DFT results

Ba2UN3 (Cmme) by r2SCAN → net magnetization 0.00 Bohr magnetons per atom
Al3Ga4Th2 (No. 64) by Ziman's formula (on r2SCAN's electron-phonon coupling, with PBEsol's spin-orbit correction) → temperature coefficient of the phonon-limited resistivity at 300 K 0.358 % per K
Gd2AsO5 (No. 2) by r2SCAN → atomic volume 14.9 Å3/atom
MgTh(001) surface (No. 129) by r2SCAN → work function Φ 3.35 eV
SnAgCu (No. 194) by vdW-DF3-opt2 → atomic volume 17.9 Å3/atom
PbCu2FeSe4 (I-42m) by r2SCAN → density 6.12 g/cc, formation energy with respect to competing phases 86 meV/atom, cohesive energy of the solid 3.50 eV atom⁻¹, density of states at the Fermi level 0.23 per eV per atom
scandium orthoaluminate perovskite (No. 62) by HSE06, on the structure from r2SCAN, of the electrons alone, at long wavelengths → HSE06 birefringence 0.046, n (HSE06) 1.970
Pb2Au2Pd (No. 166), spin-orbit: if heavy by Eliashberg theory (on r2SCAN's linear response, with PBEsol's spin-orbit correction) → r2SCAN superconducting coherence length in the clean limit, including any spin-orbit correction 606 nm, λ_ep⟨(ħω)²⟩ in r²SCAN, including any correction for spin–orbit coupling 38 meV²
Ga3LaBaO7 (No. 35) by r2SCAN → E_form -2.67 eV atom⁻¹
NbICl3 (No. 71) by Boltzmann equation in r2SCAN+rVV10 → wave-like tunneling fraction of the lattice thermal conductivity at 300 K from the Boltzmann transport equation with r2SCAN 6.48 %, highest-to-lowest directional ratio of lattice thermal conductivity κ_l at 300 K obtained by solving the BTE with r2SCAN force constants 8.95, smallest principal value of the lattice thermal conductivity tensor at 300 K from the Boltzmann transport equation with r²SCAN 0.41 W m⁻¹ K⁻¹, average relative linewidth ⟨Γ/ω⟩ at 300 K from the r2SCAN phonon Boltzmann equation 2.96 %, direction-averaged lattice thermal conductivity κ_L at 300 K from dispersion-corrected r2SCAN 1.56 W m⁻¹ K⁻¹
LaCoSb2 (P4/nmm) by PBEsol (remark: the magnetic order is undecided) → net magnetization 0.00 Bohr magnetons per atom
Ca2Nb2O7 (Fd-3m), (311) surface by r2SCAN → surface energy 1.46 J m-2
RhCuGa2 (Cmme) by r2SCAN → bulk modulus B 168 GPa
Sn2Ni2NbSc (No. 160) by r2SCAN → bulk modulus B 129 GPa
ZnLa3Si2 (No. 63) by r2SCAN+rVV10 → density 5.68 g/cc, formation energy with respect to competing phases 2 meV/atom, cohesive energy of the solid 4.69 eV atom⁻¹, density of states at the Fermi level 0.41 per eV per atom
Ag2GaBSe4 (I-4), temperature: 600, bands: hse06, carriers: holes, doping: 19 by phonons at Γ and the response to a field (r2SCAN) → static relative permittivity supplied to AMSET 10.7, effective PO phonon energy ħω_PO 22 meV